First-principles data

InSc2AlN4 (space group P-4m2) (-1.5% uniaxial strain along [100]) was studied in PBE, where its atomic volume equals 13.8 Å3/atom. Sr2ZrNbO6 (space group P4/mmm) was studied in PBE, where its atomic volume equals 14.0 Å3/atom. Within PBE, Cd2SSe (space group P63mc) (remark: doubtful) is found to have a length of lattice vector c of 14.01 Å. orthorhombic SnSi2N4 (space group Imma, no. 74) was studied in r²SCAN, where its D_calc equals 5.551 g/cc, its average nearest-neighbour interatomic distance equals 1.863 Å, its length of lattice vector a equals 5.795 Å, its lattice parameter b equals 5.835 Å, its length of lattice vector c equals 8.171 Å and its average of the 6 shortest interatomic distances from the Sn site equals 2.101 Å.